[r²SCAN+rVV10] Q³ α-cristobalite SiO2(101) surface (4.9 SiOH nm⁻²), band of the Hf-O stretch of OH bonded to Hf (one mode per cell) at the reacting site before the step Hf-O-H* + Ti(OMe)4 → Hf-O-Ti(OMe)3* + MeOH (earlier: HfCl4 binds at O-H and loses Cl as HCl, then H2O replaces the grafted group's Cl with OH, releasing HCl (three times)), 1.6 nm² per periodic cell: mean bond distance of the stretching bonds = 1.917 Å, bond-parallel Cartesian force constant k_∥ between the two bonded atoms = 25.1 eV/Å²